First-principles data

According to rev-vdW-DF2, the reaction Rh(EtCp)(cod)* → Rh(EtCp)* + cod* on Rh(211) precovered with 11.2 H per nm² (1.78 nm² cell, cod: 1,5-cyclooctadiene) (remark: the barrier may be too high, as the path starts above the reactants' lowest state; a lower path, on which other bonds change too, may exist; DFT didn't follow the whole path) has a r(Rh···C) of the scissile bond in the transition structure of 2.23 Å, an absolute value of the transition-state imaginary frequency, frozen slab of 57 1/cm, a transition-state net Bader charge of the adsorbate of -0.03 e and a zero-point energy correction to the forward activation energy of -0.10 eV.